Q: What does r²SCAN+rVV10 give for Cu at the coincidence interface of Rh(111) with two sheets of graphene (one solute atom per 0.81 nm², matched at 13:16 surface cells, rotated by 13.9°, graphene strained by -1.6% and -1.6%) (remark: not checked against measurements; an idealized interface, with no sites tried inside the graphene; the host has moments that may be an artifact)?
A: The surface segregation energy, substitutional solute in bulk Rh to the Rh fracture surface, negative if bound is -0.38 eV.

Q: What does r2SCAN give for Pd segregant at the Ti-terminated Rh(111)/TiN(111) coincidence interface (area per solute 1.00 nm², supercell with 16:13 surface cells, rotation angle 13.9°, in-plane strains in TiN of -0.4% and -0.4%) (remark: not checked against measurements; an idealized interface, with no sites tried inside the TiN; the conductor would break within itself first)?
A: The surface segregation energy, substitutional solute in bulk Rh to the Rh fracture surface, negative if bound is -0.48 eV.

Q: What does r2SCAN give for W solute at the Σ7(321)[-111] STGB of fcc Rh (solute concentration at the boundary of 1 atom/0.81 nm²) (remark: not checked against measurements; the host has moments that may be an artifact)?
A: The FS segregation energy with the solute in its most stable site on either fracture surface, substitutional site in bulk Rh as zero (negative = bound) is -0.28 eV.